compound  space group  system  functional  remark  result
aqueous cleavage of the Si-N bond of SiF3-NHSiH3 (a cluster model of silicon nitride) by water (helped by NH4⁺)  -  3 further explicit waters, etchant at 1 mol/L, associative path  PBE0-D3(BJ)/SMD//B3LYP-D4  this method missed its lab check  Gibbs energy change ΔG for forming the prereaction complex from the separated reactants at 25 °C 23.6 kJ mol⁻¹; G(TS1) − G(separated reactants) for Si–O formation at 25 °C 34.4 kJ mol⁻¹; relative Gibbs energy of intermediate 1 (adduct, 25 °C, separated reactants = 0) 16.2 kJ mol⁻¹; G_rel of intermediate 2 (adduct, 25 °C, reference: reactants at infinite separation) 23.9 kJ mol⁻¹; free energy of adduct intermediate IM3 with respect to the isolated reactants at 25 °C -9.9 kJ mol⁻¹; relative Gibbs energy of the post-reaction complex (25 °C, separated reactants as zero) -40.1 kJ mol⁻¹
clean (110) surface of NiAl  -  surface Al atom (bonded to 6 Ni and 3 Al, and to F of the adsorbate; 0.2 Å above the adsorbate-free surface's top heavy atom) beside reacted ClF3 (split into Cl (on Al and Ni) and 3 × F (on Al)), coverage 1.08 per nm²  r²SCAN ΔSCF on r²SCAN+rVV10 geometries  its lab check passed, but had no case like this; other products may be lower  aluminum 2p3/2 core-electron binding energy shift (ΔCEBE) from the same level in the substrate 0.20 eV; initial-state Al 2p3/2 chemical shift referenced to the substrate signal 0.06 eV; core-hole screening contribution to the Al 2p3/2 BE shift relative to the substrate signal 0.14 eV
YAG (Y3Al5O12)  Ia-3d  B on Y's site  G₀W₀@r²SCAN + r²SCAN relaxation energies  the carriers may be the host's own; a charge may not be stable; the host's gap may be too narrow; not converged with the cell's size; not checked against measurements  trap level Et − Ev (-1/-2) 6.38 eV
a-InGaZnO (In:Ga:Zn = 1:3:2)  -  Ga atom (neighbours O at 1.80, 1.87 and 1.90 Å; nearest metal Zn at 2.79 Å; 1.58 Å from the defect) at an O vacancy (charge +1; the missing O was bonded to 1 Ga and 3 Zn; nearest metals Zn at 1.4 Å, Ga at 1.6 Å, Ga at 3.2 Å, Zn at 3.2 Å and Ga at 3.6 Å)  HSE06 on r²SCAN geometries  not checked against measurements; a learned potential made the glass; this method's Ga and In couplings were 30 to 70% too small in two measured radicals; the isotropic part lacks core polarization; this form is never the stable one in HSE06  isotropic ⁶⁹Ga hyperfine interaction A_iso 1013 MHz; ⁶⁹Ga principal HFCC (smallest in magnitude) 950 MHz; intermediate-magnitude principal value of the ⁶⁹Ga hyperfine tensor 954 MHz; largest-magnitude ⁶⁹Ga A-tensor principal component 1137 MHz
gaseous Hf(O)H  -  name: hydridooxohafnium  r²SCAN-D4//ωB97X-D3(BJ)  not checked against measurements  IP_vert 7.61 eV; adiabatic ionization potential with rearrangement of the cation 7.41 eV; vertical EA 1.21 eV; adiabatic electron affinity (AEA) 1.23 eV; anion VDE 1.30 eV
HfO₄Zr  Pc, no. 7  Ti replacing Hf, polar orthorhombic phase, Hf and Zr in alternate (001) planes, charge -2, spin 1, about C1 symmetry, nucleus: Zr with 7 O at 2.05 to 2.34 Å, 3.38 Å from the atom with the most spin  DD-PBE0 on HSE06 geometries  not checked against measurements  ⁹¹Zr nuclear quadrupole coupling constant (NQCC) 18.9 MHz
bare TiSi₂ (001) substrate (C54 phase)  -  intact adsorbed NH3, coverage 0.64 per nm²  r²SCAN on r²SCAN+rVV10 geometries  the thin slab distorts; the surface is metastable, as it has a lower form  work function with the adsorbate present 3.27 eV
α-cristobalite SiO₂(101) with 4.9 Q³ silanols/nm²  -  C atom (in C7H11Ru; bonded to H, 2 C and Ru) of the adsorbed product of the step O-H* + Ru(EtCp)(dmpd) → O-Ru(dmpd)* + EtCpH (dmpd = 2,4-dimethylpentadienyl), coverage 0.61 per nm²  HSE06 ΔSCF on r²SCAN+rVV10 geometries  its lab check passed, but had no case like this; the product may have lower forms  carbon 1s ionisation energy referred to the adsorbate-free surface's vacuum level after calibration against a single measured line 290.78 eV
Langmuir–Hinshelwood step cyclo[CCHCHCHCHCH](a) + O(a) → cyclo[CCCHCHCHCH](a) + OH(a) over Mo(321)  -  -  harmonic transition-state theory on rev-vdW-DF2  this method missed its lab check on barriers  log10 of the forward rate constant in s⁻¹ at 200 °C, per site at unit coverages 2.0; log10 of the forward rate constant in s⁻¹ at 300 °C, per site at unit coverages 4.0; log10 of the forward rate constant in s⁻¹ at 400 °C, per site at unit coverages 5.4; common logarithm of the rate constant of the back reaction in s⁻¹ per site, at 300 °C and unit coverages 5.0
parallel bilayer of BN midway between Ab Bc and Ab Ca stacking  -  sites lettered from the bottom, anions in capitals, in an applied vertical field D/ε0, positive upward, atoms held fixed  DFT (LDA)  not checked against measurements  energy relative to Ab Bc stacking at -2 V/nm 3.75 meV per unit cell; energy relative to Ab Bc stacking at -1 V/nm 4.20 meV per unit cell; energy relative to Ab Bc stacking at -0.4 V/nm 4.47 meV per unit cell; energy relative to Ab Bc stacking at 0 V/nm 4.65 meV per unit cell; energy relative to Ab Bc stacking at 0.4 V/nm 4.83 meV per unit cell; energy relative to Ab Bc stacking at 1 V/nm 5.10 meV per unit cell
hydroxyl-terminated α-Al₂O₃(0001), 15.3 bridging OH per nm²  -  reaction O-H* + (O)2AlEt* → (O)3Al* + C2H6 (later ligand exchange; following O-H* + AlEt3 → O-AlEt2* + C2H6 and then O-H* + O-AlEt2* → (O)2AlEt* + C2H6; the grafted Al is bonded to one Al, two O and one OH of the surface), 1.37 nm² cell  r²SCAN+rVV10  -  ΔZPE‡ -0.10 eV; ΔE_ZPE of the reaction, with the products at infinite separation -0.03 eV
gaseous BH2(PH3)  -  name: dihydrido(phosphine)boron  ωB97M-V//ωB97X-D3(BJ)  not checked against measurements  IP_vert 6.87 eV; adiabatic ionisation energy 6.63 eV; electron affinity (adiabatic, anion rearranged) 2.96 eV; VDE of the anion after isomerisation 3.34 eV
bond-breaking step RuO₃* → RuO₂* + O* on silicon-precovered ruthenium (0001), 15.7 Si nm⁻²  -  1.02 nm² cell  r²SCAN+rVV10//rev-vdW-DF2  the same calculation in rev-vdW-DF2 missed its lab check on clean surfaces' barriers; the surface itself rearranges; an adsorbed state may be short-lived; the barrier may be far too high, as the path may not begin at the reactant's lowest pose; the layer is metastable; only an estimate, as no saddle converged  barrier height from the adsorbed reactant to the transition state 0.53 eV
a-InGaZnO₄ at a low density of 5.53 g/cm³  -  Ga atom (bonded to 4 O; 2.46 Å from the defect) at interstitial H (charge +1; as a hydroxyl; nearest metals Ga at 2.5 Å, In at 2.7 Å, In at 2.7 Å, In at 2.8 Å and Zn at 3.1 Å)  DFT-r2SCAN  such values missed their lab check; a learned potential made the glass  quadrupole interaction constant C_Q of the ⁷¹Ga nucleus 13.2 MHz; electric field gradient asymmetry parameter 0.22
OH-covered bixbyite In₂O₃(111), bridging OH site density 3.4 per nm²  -  reaction O-H* + SiMe3(NMe2) → O-SiMe3* + HNMe2 (first ligand exchange), 1.78 nm² cell  RPBE//r²SCAN+rVV10  r2SCAN+rVV10 missed its lab check on barriers; a lower path may exist; the saddle may be that of another motion  activation barrier relative to the adsorbed state 1.07 eV; apparent activation energy (TS relative to the separated reactants) 1.10 eV; reverse barrier from the adsorbed products 0.91 eV; overall kinetic barrier for reaction and desorption (largest cumulative climb between any state and a later one) 1.10 eV
loss of one O atom from adsorbed MoO₂Cl to the surface, forming MoOCl* and O*, on Si-terminated MoSi₂(112) in the tetragonal phase  -  -  harmonic transition-state theory on RPBE//rev-vdW-DF2  the saddle has no imaginary mode on a rigid slab  common logarithm of the rate constant of the back reaction in s⁻¹ per site, at 300 °C and unit coverages 3.7
antipolar orthorhombic Pbca HfO₂ with an erbium cation fraction of 6.25% and a compensating oxygen-vacancy concentration of 1.56% of O sites  -  stress-free, one quasi-random Hf30Er2O63 cell  HSE06 on r²SCAN+rVV10 geometries  not checked against measurements  total energy difference with respect to the polar Pca2_1 polymorph -9.5 meV per formula unit
isolated system of one neutral krypton atom and one neutral tantalum atom  -  lowest electronic state found, relative to the separate atoms  scalar-relativistic LDA  not checked against measurements  pair potential V(r) at r = 0.35 Å 8940.9 eV; pair potential V(r) at r = 0.4 Å 6106.6 eV; pair potential V(r) at r = 0.45 Å 4306.2 eV; pair potential V(r) at r = 0.5 Å 3087.8 eV; pair potential V(r) at r = 0.6 Å 1615.1 eV; pair potential V(r) at r = 0.7 Å 904.4 eV
bare TiN(100)  -  F atom (bonded to C, and to Ti of the surface; one of 2 alike) of intact adsorbed hexafluorobutadiene, coverage 0.86 per nm²  r²SCAN ΔSCF on r²SCAN+rVV10 geometries  not checked against measurements; partly dissociated, with a bond stretched by over 18%; at best metastable, as a reacted form is lower  F 1s XPS chemical shift from F in the 1.31 Å F–C bond of gas-phase C₄F₆ (work function of the adsorbate-free surface added) -6.58 eV; initial-state part of the F 1s shift (relative to F bonded to C in gaseous C4F6, 1.31 Å from its heavy neighbour, after adding the adsorbate-free surface's work function) -3.10 eV; final-state (screening) part of the F 1s shift (relative to F bonded to C in gaseous C4F6, 1.31 Å from its heavy neighbour, after adding the adsorbate-free surface's work function) -3.48 eV
amorphous In-Zn oxide (In:Zn = 1:3)  -  Zn atom (bonded to 4 O; 3.39 Å from the defect) at an O vacancy (charge +2; the missing O was bonded to 2 In and 1 Zn; nearest metals In at 2.3 Å, Zn at 2.3 Å, In at 2.7 Å, Zn at 2.8 Å and Zn at 2.9 Å)  DFT-r2SCAN  such values missed their lab check; a learned potential made the glass  zinc-67 quadrupolar coupling C_Q 45.9 MHz; electric field gradient asymmetry parameter 0.42
WN  Pm-3m  neutral N vacancy, removed N referred to the pure element  PBEsol on rescaled r²SCAN geometries  not checked against measurements  defect formation enthalpy ΔHf 3.2 eV
B2 AlSc  -  -  rev-vdW-DF2  -  top of the phonon spectrum, neglecting LO/TO splitting 340 1/cm; E_ZPE 0.040 eV per atom; molar vibrational entropy at 298 K (per mole of formula units) 55.0 J/(mol K)
second intermediate in the aqueous cleavage of the Si-N bond of Si(CH3)(NH2)2-NHSiH3 (a cluster model of SiCN) by F⁻  -  3 further explicit waters, etchant at 1 mol/L, associative path; at this point: adduct  B3LYP-D4/C-PCM  -  interatomic distance r(Si-N) for the bond to the departing group 2.139 Å; silicon–fluorine distance in the new bond 1.732 Å; angle subtended at the central atom by the added group and the leaving group 175 deg
S substituting for Si at the Σ9 (221)[1-10] symmetric tilt grain boundary in fluorite CoSi2  -  one solute atom per 1.27 nm²  RPBE  not checked against measurements  Rice-Wang change in work of separation per solute atom, solute at its most stable site on either fracture surface (negative if embrittling) -1.16 eV